Calculations on the transition state of the gas-phase protolysis CrO2Cl2 + HN(CH3)2 → CrO2(N(CH3)2)Cl + HCl (reaction path with 2S+1 = 1) with ωB97X-D3(BJ) yield a Cr-Cl distance (breaking bond) of 3.20 Å, a Cr-Cl Mayer bond order (breaking bond) of 0.21, a H-N distance (breaking bond) of 1.21 Å, a H-N Mayer bond order (breaking bond) of 0.48, a Cr-N distance (forming bond) of 1.91 Å and a Cr-N Mayer bond order (forming bond) of 0.83.